DFT results

Q: What does r2SCAN+rVV10 give for the etch step *TiCl2 + *Cl → TiCl3(g) (the Ti is an adatom, and takes Cl from the terrace) on Ti(0001) with a terrace Cl coverage of 0.8 nm⁻² (lateral cell area of 1.19 nm²) (remark: not checked against measurements; r2SCAN+rVV10's magnetism here may be an artefact)?
A: The reaction energy to the adsorbed product in its lowest form found is 0.37 eV.

Q: What does optB88-vdW//rev-vdW-DF2 give for surface decomposition of Ru(OH)* to Ru* + OH* over Ru(10-15) (remark: this method puts whole depositions too far uphill)?
A: The energy change of the surface reaction, each species adsorbed on its own is -0.10 eV.

Task: estimate the RPBE//r2SCAN+rVV10 result for the reaction SnH4(g) + H* → SnH3* + H2(g) (exchange with a surface group; the two bonds swap partners) at a surface Ge atom on H-covered Ge(111) (1.25 nm² cell) (remark: not checked against measurements; other bonds change too; the product isn't quite the equation's).
Answer: reaction energy ΔE, separated reactants → separated products 0.56 eV, reaction energy from separated reactants to adsorbed products, before desorption 0.56 eV and energy needed to release the adsorbed product into the gas phase 0.00 eV

Task: estimate the r2SCAN+rVV10 result for the reaction BH3 → BH2* + H* (dissociative adsorption) on bare Ir(111) surface (1.02 nm² slab cell) (remark: not checked against measurements; other bonds change too).
Answer: E_rxn (product vs. separated reactants) -3.33 eV

Q: What does r2SCAN+rVV10//rev-vdW-DF2 give for the splitting of surface-bound SiCl2I2 into surface-bound SiClI2 and one chlorine adatom on the silicon/titanium-terminated (131) face of C54 TiSi2 (a-axis shortest, c-axis longest) (remark: not checked against measurements; an adsorbate has partly split)?
A: The energy change of the surface reaction, each species adsorbed on its own is -1.39 eV.

Q: What does rev-vdW-DF2//r2SCAN+rVV10 give for the reaction O-H* + WCl5 → O-WCl4* + HCl at a full inhibitor layer of acetic acid (bound by AcOH + OH* → C2H3O2* + H2O; 5.4 per nm²) on amorphous Al2O3 with 7.2×10¹⁴ OH/cm² (lateral cell area: 1.11 nm²) (remark: not checked against measurements; a surface atom is drawn up, over an unknown barrier; one patch of a glass that a learned potential made; other bonds change too; the reference layer relaxed to a lower form; the slab has a lower form)?
A: The overall reaction energy, separated reactants to separated products is 1.00 eV.

Task: estimate the r2SCAN on r2SCAN+rVV10 geometries result for the reaction Si-O + HF → Si-F + H-O of one molecule with one Si-O bond in organosilica glass (SiCOH) with equimolar CH3 and Si (model composition Si22C22O33H66) (typical-bond average, N = 3) (remark: the same calculation in r2SCAN+rVV10 missed its lab check on reaction energies; the glass is a bond-switching model).
Answer: overall reaction energy from the free gas molecule and guest-free glass to the product (negative if downhill) -0.30 eV

Q: What does RPBE//r2SCAN+rVV10 give for the reaction N-SiH(NMe2)2* + NH2 → N-Si(NMe2)2* + NH3 (hydrogen abstraction by a radical; following N-H* + SiH(NMe2)3 → N-SiH(NMe2)2* + HNMe2; the grafted Si is bonded to one NH of the surface) on β-Si3N4(0001) surface with 6.0 NH2/nm² and 6.0 NH/nm² (periodic cell with a 1.50 nm² cross section) (remark: not checked against measurements)?
A: The overall reaction energy ΔE (isolated reactants → isolated products) is -0.90 eV, the energy of the separated products relative to the separated reactants for the best site identified is -0.91 eV, the reaction energy from isolated reactants to adsorbed products (before desorption) is -0.90 eV and the energy change on desorption of the product molecule (adsorbed → gas) is 0.00 eV.

Task: estimate the RPBE//rev-vdW-DF2 result for the reaction Co(iPr-amd)2* → Co(CH3CH(CH2)NC(CH3)NCH(CH3)CH3)(iPr-amd)* + H* on Co(0001) (iPr-amd: N,N'-diisopropylacetamidinate) (remark: this method puts whole depositions too far uphill; may be bound too weakly, as this method favours another spin).
Answer: energy change of the surface reaction, each species adsorbed on its own 0.23 eV

Task: estimate the HSE06-D3(BJ)//r2SCAN+rVV10 result for the reaction Hf(NMe2)3* → Hf(NMe2)2* + NMe2* (further dissociation; following Hf(NMe2)4 → Hf(NMe2)3* + NMe2*; the grafted Hf is bonded to three O of the surface) on TiO2 (anatase, clean (101) surface) (1.16 nm² slab cell) (remark: not checked against measurements).
Answer: energy of the products relative to the reactants 1.48 eV

Task: estimate the PBE0-D3(BJ) on r2SCAN+rVV10 geometries result for the reaction Si-N + H2O → Si-OH + H-N of one molecule with one Si-N bond in Si-rich a-SiN:H with 13 at.% H (Si52N56H16 model) (typical-bond average, N = 3) (remark: the same calculation in r2SCAN+rVV10 missed its lab check on reaction energies; the glass is a bond-switching model; many such bonds gave no path; at some sites the attacked bond doesn't fully break).
Answer: overall reaction energy from the free gas molecule and guest-free glass to the product (negative if downhill) 0.54 eV

Q: What does optB88-vdW//rev-vdW-DF2 give for MoO(NH2)Cl3_ads → MoOCl3_ads + NH2_ads on Mo2N(001) (β phase, Mo/N surface termination) (remark: this method puts whole depositions too far uphill)?
A: The energy change of the surface reaction, each species adsorbed on its own is -0.21 eV.